Calculated properties

1. m-HfO2(-111) surface, modified from bare by replacing O with 2 Cl (0.8 nm⁻²), recoil ejection of HfCl from the surface, kick along the outward normal to the entire HfCl group with the ligands it shares with neighbours, 6 Hf–O and 1 Cl–Hf surface bonds, Hf 2.45 Å beneath the top atom, cell area 1.31 nm², 0 K: r²SCAN molecular dynamics (remark: not checked against measurements) kinetic energy left in the outward centre-of-mass motion of HfClO2 once free of the surface, estimated for a recoil of 30.68 eV 11.46 eV